Calculated properties

SnGaInSrO6 (space group R3) by DD-PBE0 => computed band gap 4.0 eV
ordered In0.5Al0.5N (space group R-3m), at 7.5 gigapascals by DFT (PBEsol) => average volume per atom 10 Å³/atom
Mg3PI3 (space group Pm) by DFT (r2SCAN) => average volume per atom 35 Å³/atom
SnInPd6 (space group Fm-3m) by PET-OMat-S (machine-learned potential) => lowest optical phonon frequency at Γ (imaginary shown as negative) 43.88 cm^-1
ZrYSb (space group I4/mmm) by DFT (r2SCAN) => DOS within ~0.4 eV of EF 0.893 states/eV per atom
NbLaO4 (space group F-43m) by DFT (r2SCAN) => static εr 5 [observed: NbLaO4 (C2/c): static permittivity 19.3 (ceramic, microwave frequency)]
Ba2C2Te (space group C2/m) by hybrid DFT (HSE06) => S-wave velocity of the polycrystalline material 1.519 km s⁻¹, Debye temperature (elastic) 161.6 K
Cu2Ge3O8 (space group C2/m) by DFT (PBEsol) (remark: not the ground state; doubtful: two programs disagree under PBEsol) => net magnetization 0.2 μB per atom